Within ωB97M-V/SMD//B3LYP-D4 with 12 explicit outer waters, the ionization of the monoanion [Ge(C2O4)(OH)3(H2O)]⁻ to the dianion [Ge(C2O4)(OH)4]²⁻ and H⁺ in aqueous media (ligand, in any protonation state: oxalate) (remark: this method missed its lab check; the method's mean absolute error on like measurements is 1.6 log units) is found to have an acid dissociation exponent at 25 °C of 5.7 and a ΔrG° at 25 °C of 32.4 kJ/mol. the acid–base equilibrium [Al(H3SiO4)(H2O)5]²⁺ ⇌ H⁺ + [Al(H3SiO4)(OH)(H2O)4]⁺ in aqueous medium (ligand, in any protonation state: silicate) was studied in r2SCAN-D4/SMD//B3LYP-D4 with 12 explicit outer waters (remark: the same calculation in ωB97M-V/SMD missed its lab check; the method's mean absolute error on like measurements is 2.6 log units), where its acid dissociation exponent at 25 °C equals 2.3. Within ωB97M-V/C-PCM//B3LYP-D4 with no outer waters and a literature proton hydration energy, the conversion of [Hf(C2O4)(OH)2(H2O)3] to [Hf(C2O4)(OH)3(H2O)]⁻ in water by H⁺ dissociation coupled with H2O elimination (ligand, in any protonation state: oxalate) (remark: the same calculation in ωB97M-V/SMD missed its lab check) is found to have an acid dissociation exponent at 25 °C of -0.4. Within ωB97M-V/SMD//B3LYP-D4 with 12 explicit outer waters plus a DLPNO-CCSD(T) correction found without them, the aqueous equilibrium [Ga(H2PO4)(H2O)5]²⁺ ⇌ [Ga(H2PO4)(OH)(H2O)4]⁺ + H⁺ (ligand, in any protonation state: phosphate) (remark: the same calculation in ωB97M-V/SMD missed its lab check; the method's mean absolute error on like measurements is 1.9 log units) is found to have an acid dissociation exponent at 25 °C of 5.7. the equilibrium [VO2Cl2]⁻(aq) + H2O ⇌ [VO2Cl2(OH)]²⁻(aq) + H⁺(aq) was studied in r2SCAN-D4/SMD//B3LYP-D4 with no outer waters and a literature proton hydration energy (remark: the same calculation in ωB97M-V/SMD missed its lab check; the method's mean absolute error on like measurements is 4.0 log units), where its acid dissociation exponent at 25 °C equals 12.1. the dissociation of aqueous [CoCl3(H2O)3] into H⁺ and [CoCl3(OH)(H2O)2]⁻ was studied in PBE0-D3(BJ)/SMD//B3LYP-D4 with no outer waters and a literature proton hydration energy (remark: the same calculation in ωB97M-V/SMD missed its lab check; the method's mean absolute error on like measurements is 4.1 log units; a closed shell was kept, though an open one is lower), where its acid dissociation exponent at 25 °C equals 8.5. Within r2SCAN-D4/SMD//B3LYP-D4 with no outer waters and a literature proton hydration energy, the ionization of the monoanion [TaF4(OH)2]⁻ to the dianion [TaOF4(OH)]²⁻ and H⁺ in aqueous media (remark: the same calculation in ωB97M-V/SMD missed its lab check; the method's mean absolute error on like measurements is 4.0 log units) is found to have an acid dissociation exponent at 25 °C of 10.7. the aqueous equilibrium [Co(CH2N5)(H2O)5]⁺ ⇌ [Co(CH2N5)(OH)(H2O)3] + H2O + H⁺ (ligand, in any protonation state: 5-aminotetrazolate) was studied in PBE0-D3(BJ)/SMD//B3LYP-D4 with 12 explicit outer waters (remark: the same calculation in ωB97M-V/SMD missed its lab check; the method's mean absolute error on like measurements is 2.2 log units), where its acid dissociation exponent at 25 °C equals 8.1. the aqueous equilibrium CH4N5⁺ ⇌ CH3N5 + H⁺ (ligand, in any protonation state: 5-aminotetrazolate) was studied in ωB97M-V/C-PCM//B3LYP-D4 with no outer waters and a literature proton hydration energy (remark: the same calculation in ωB97M-V/SMD missed its lab check), where its acid dissociation exponent at 25 °C equals -4.0. aqueous dissociation ([Sr(H2O)9]^2+ = [Sr(OH)(H2O)7]^+ + H2O + H^+) was studied in ωB97M-V/C-PCM//B3LYP-D4 with no outer waters and a literature proton hydration energy (remark: the same calculation in ωB97M-V/SMD missed its lab check), where its acid dissociation exponent at 25 °C equals 14.5. Within ωB97M-V/SMD//B3LYP-D4 with 12 explicit outer waters, the acid–base equilibrium [Pt(NH3)2(H2O)2]²⁺ ⇌ H⁺ + [Pt(NH3)2(OH)(H2O)]⁺ in aqueous medium (remark: this method missed its lab check; the method's mean absolute error on like measurements is 1.6 log units) is found to have an acid dissociation exponent at 25 °C of 4.7 and a ΔrG° at 25 °C of 26.8 kJ/mol. the acid–base equilibrium [In(HSO4)(H2O)5]²⁺ ⇌ H⁺ + [In(SO4)(H2O)5]⁺ in aqueous medium (ligand, in any protonation state: sulfate) was studied in DLPNO-CCSD(T)/CBS//B3LYP-D4 plus ωB97M-V/SMD solvation with no outer waters and a literature proton hydration energy (remark: the same calculation in ωB97M-V/SMD missed its lab check; the method's mean absolute error on like measurements is 4.4 log units), where its acid dissociation exponent at 25 °C equals -7.3. the ionization of the monoanion [BF2(OH)2]⁻ to the dianion [BOF2(OH)]²⁻ and H⁺ in aqueous media was studied in PBE0-D3(BJ)/SMD//B3LYP-D4 with 12 explicit outer waters (remark: the same calculation in ωB97M-V/SMD missed its lab check; the method's mean absolute error on like measurements is 2.2 log units), where its acid dissociation exponent at 25 °C equals 15.9. Within PBE0-D3(BJ)/SMD//B3LYP-D4 with 12 explicit outer waters, the loss of H⁺ from [GaF2(H2O)4]⁺ to give [GaF2(OH)(H2O)3] in water (remark: the same calculation in ωB97M-V/SMD missed its lab check; the method's mean absolute error on like measurements is 2.2 log units) is found to have an acid dissociation exponent at 25 °C of 4.9. Within ωB97M-V/C-PCM//B3LYP-D4 with no outer waters and a literature proton hydration energy, the conversion of [Hf(C2H5NO2)(OH)4(H2O)] to [Hf(C2H4NO2)(OH)4]⁻ in water by H⁺ dissociation coupled with H2O elimination (ligand, in any protonation state: glycinate) (remark: the same calculation in ωB97M-V/SMD missed its lab check) is found to have an acid dissociation exponent at 25 °C of 2.8. the reaction [Cu(OH)(H2O)5]⁺ ⇌ [Cu(OH)2(H2O)3] + H2O + H⁺ in aqueous solution was studied in LC-ωPBE-D3(BJ)/SMD//B3LYP-D4 with no outer waters and a literature proton hydration energy (remark: the same calculation in ωB97M-V/SMD missed its lab check; the method's mean absolute error on like measurements is 4.1 log units), where its acid dissociation exponent at 25 °C equals 8.7. Within LC-ωPBE-D3(BJ)/SMD//B3LYP-D4 with no outer waters and a literature proton hydration energy, the reaction [Cu(H3SiO4)(H2O)5]⁺ ⇌ [Cu(H3SiO4)(OH)(H2O)3] + H2O + H⁺ in aqueous solution (ligand, in any protonation state: silicate) (remark: the same calculation in ωB97M-V/SMD missed its lab check; the method's mean absolute error on like measurements is 4.1 log units) is found to have an acid dissociation exponent at 25 °C of 6.5. Within ωB97M-V/C-PCM//B3LYP-D4 with no outer waters and a literature proton hydration energy, the reaction [Cu(NH3)(H2O)2]⁺ ⇌ [Cu(NH3)(OH)] + H2O + H⁺ in aqueous solution (remark: the same calculation in ωB97M-V/SMD missed its lab check) is found to have an acid dissociation exponent at 25 °C of 7.0. the aqueous equilibrium [Fe(CH3N5)(OH)(H2O)4]²⁺ ⇌ [Fe(CH3N5)(OH)2(H2O)3]⁺ + H⁺ (ligand, in any protonation state: 5-aminotetrazolate) was studied in r2SCAN-D4/SMD//B3LYP-D4 with no outer waters and a literature proton hydration energy (remark: the same calculation in ωB97M-V/SMD missed its lab check; the method's mean absolute error on like measurements is 4.0 log units), where its acid dissociation exponent at 25 °C equals 0.1. Within r2SCAN-D4/SMD//B3LYP-D4 with 12 explicit outer waters, Zr(C3H2O4)(OH)2(H2O)4(aq) = Zr(C3H2O4)(OH)3(H2O)⁻ + 2 H2O + H⁺ (ligand, in any protonation state: malonate) (remark: the same calculation in ωB97M-V/SMD missed its lab check; the method's mean absolute error on like measurements is 2.6 log units) is found to have an acid dissociation exponent at 25 °C of 4.1. Within DLPNO-CCSD(T)/CBS//B3LYP-D4 plus ωB97M-V/SMD solvation with no outer waters and a literature proton hydration energy, the dissociation of aqueous [PO(OH)3] into H⁺ and [PO2(OH)2]⁻ (remark: the same calculation in ωB97M-V/SMD missed its lab check; the method's mean absolute error on like measurements is 4.4 log units) is found to have an acid dissociation exponent at 25 °C of 1.4. the dissociation of aqueous [Nb(C6H6O7)(OH)3] into H⁺ and [Nb(C6H5O7)(OH)3]⁻ (ligand, in any protonation state: citrate) was studied in PBE0-D3(BJ)/SMD//B3LYP-D4 with no outer waters and a literature proton hydration energy (remark: the same calculation in ωB97M-V/SMD missed its lab check; the method's mean absolute error on like measurements is 4.1 log units), where its acid dissociation exponent at 25 °C equals -0.3. the ionization of the monoanion [WO2(C2H4NO2)(OH)2]⁻ to the dianion [WO3(C2H4NO2)(OH)]²⁻ and H⁺ in aqueous media (ligand, in any protonation state: glycinate) was studied in PBE0-D3(BJ)/SMD//B3LYP-D4 with 12 explicit outer waters (remark: the same calculation in ωB97M-V/SMD missed its lab check; the method's mean absolute error on like measurements is 2.2 log units), where its acid dissociation exponent at 25 °C equals 7.1. the reaction [Fe(C6H6O7)(H2O)4]⁺ ⇌ [Fe(C6H5O7)(H2O)3] + H2O + H⁺ in aqueous solution (ligand, in any protonation state: citrate) was studied in r2SCAN-D4/SMD//B3LYP-D4 with 12 explicit outer waters (remark: the same calculation in ωB97M-V/SMD missed its lab check; the method's mean absolute error on like measurements is 2.6 log units), where its acid dissociation exponent at 25 °C equals 1.2.